HSEsol gives a neutral F vacancy in NaNiSO4F (space group C2/c) (32-atom cell) (remark: not the ground state; doubtful) a calculated maximum bandgap in the neighbourhood of the Fermi energy of 2.436 eV. HSE predicts that Sn4Ge3Si9 (space group Pm) has a calculated maximum bandgap in the neighbourhood of the Fermi energy of 0.656 eV and a calculated E_gap (HOMO-LUMO) of 0.656 eV.